DFT results

At the SevenNet-l3i5 (machine-learned potential) level, a neutral S vacancy (site 1 of 3) in Cd3Hg3S5Te (space group Cm) (36-atom cell, from the pure elements) shows an energy of formation of 1.60 eV.
According to PBEsol, a neutral Ru vacancy defect (v_Ru) in monoclinic NaO₆RuSr₂ (space group P2₁/c, monoclinic) (40-atom supercell, referenced to the pure elements) has an energy of formation of 11.86 eV.
According to PBEsol, a neutral Te vacancy defect (v_Te) (3-fold site) in monoclinic Nb₂Te₃ (space group P2₁/m, monoclinic) (30-atom supercell, Te-rich conditions) (remark: doubtful: it relaxed to a cell whose proportions differ from the given one's by over 8%) has an energy of formation of 2.83 eV.
According to PBEsol, a neutral Pd vacancy in CoPdGe4 (space group R-3m) (24-atom cell, from the pure elements) (remark: doubtful: it relaxed to a cell whose proportions differ from the given one's by over 8%) has an energy of formation of 1.76 eV.
According to PET-MAD-S 1.6 (machine-learned potential), a neutral Ti vacancy defect (v_Ti) (site 2 of 3) in tetragonal C₅HfNbTi₃ (space group I4mm, tetragonal) (50-atom supercell, referenced to the pure elements) (remark: doubtful: the cell's symmetry or starting geometry may have kept it from a lower structure) has an energy of formation of 8.69 eV.
At the r²SCAN+D3(BJ) level, neutral interstitial H (Hᵢ) in trigonal PtSe₃TeTi (space group P3m1, trigonal) (24-atom supercell, referenced to the pure elements) shows an energy of formation of 0.84 eV.
According to PBEsol, a neutral O vacancy defect (v_O) (site 2 of 4) in monoclinic BaBiLaNiO₆ (space group Cm, monoclinic) (30-atom supercell, referenced to the pure elements) has an energy of formation of 1.32 eV.
At the rVV10 level, a neutral S vacancy (site 2 of 4) in TaNb2ReS8 (space group Imm2) (24-atom cell, from the pure elements) shows an energy of formation of 2.58 eV.